According to r2SCAN, AgRhF₄ (Cmmm) has a net magnetic moment μ of 0.00 Bohr magnetons per atom. At the r2SCAN level, Mn₂OSe (Pna2₁) shows a net magnetic moment μ of 0.00 Bohr magnetons per atom. According to HSE06, sodium lanthanum sulfide (Cmmm) has a net magnetic moment μ of 0.00 Bohr magnetons per atom. At the r2SCANh level, Cd3BeS4 (P-43m) shows a net magnetic moment μ of 0.00 Bohr magnetons per atom. At the r2SCAN+rVV10 level, (ClOF₃)₂(Cl₂) (P-1) shows a net magnetic moment μ of 0.00 Bohr magnetons per atom. According to PBE, RbYTe₂ (R-3m) has a net magnetic moment μ of 0.00 Bohr magnetons per atom. According to PBE, TlTaCl₆ (P-3m1) has a net magnetic moment μ of 0.00 Bohr magnetons per atom. At the r2SCAN+rVV10 level, RbTlNi₃S₄ (Cmmm) shows a net magnetic moment μ of 0.00 Bohr magnetons per atom. At the r2SCAN level, Ca₇UGe₈ (Cmm2) shows a net magnetic moment μ of 0.00 Bohr magnetons per atom. At the r2SCAN+rVV10 level, ordered PbTe₀.₈Se₀.₂ (I4/mmm) shows a net magnetic moment μ of 0.00 Bohr magnetons per atom. At the r2SCAN+rVV10 level, Tl₂HfSnSe₄ (C2/c) shows a net magnetic moment μ of 0.00 Bohr magnetons per atom. According to r2SCAN, Gd2Ni2In (Cmmm) has a net magnetic moment μ of 0.00 Bohr magnetons per atom. At the r2SCAN level, Li₂Mg₃Si₂ (R3m) shows a net magnetic moment μ of 0.00 Bohr magnetons per atom. According to r2SCAN, BaHfS3 (Pnma) has a net magnetic moment μ of 0.00 Bohr magnetons per atom. At the r2SCAN level, CsBaBiWO6 (F-43m) shows a net magnetic moment μ of 0.00 Bohr magnetons per atom. At the r2SCAN level, LiMoF₄ (P2/c) shows a net magnetic moment μ of 0.00 Bohr magnetons per atom.